First-principles data

As measured, unstrained CeFeSi (tetragonal, P4/nmm) has a = 4.062, c = 6.752 Å (X-ray diffraction). According to PBEsol, tetragonal CeFeSi in #129 (+2.25% biaxial strain in the (001) plane) has a unit-cell edge length a of 4.082 Å, a c of 6.471 Å, a density of 6.900 g/cm^3, a mean NN distance of 2.524 Å, a shortest Fe–X distance (X in the first shell) of 2.353 Å and a distance from iron to the furthest atom in its first coordination sphere of 2.353 Å.